{"compound": "orthorhombic ordered ZrI1.5Br0.5", "space_group": "No. 31", "method": "r²SCAN+rVV10", "average volume per atom [Å^3/atom]": 30.8}
{"compound": "BiGeS4", "space_group": "C2/c", "method": "r²SCAN+rVV10", "average volume per atom [Å^3/atom]": 23.7}